First-principles data

compound & symmetry & system & method & result \\
\hline
CsY2TlTe4 & P-6m2 & -1.2% biaxial strain in the (0001) plane & r2SCAN meta-GGA & calculated band gap 1.4 eV \\
InAlS3 & R3c & - & GGA-PBEsol & lattice constant a 6.297 Å; lattice constant c 16.81 Å; density 4.106 g/cm³; mean distance to the nearest neighbour 2.420 Å; shortest distance from Al to its first shell of neighbours 2.393 Å; longest distance from Al to its first shell of neighbours 2.478 Å \\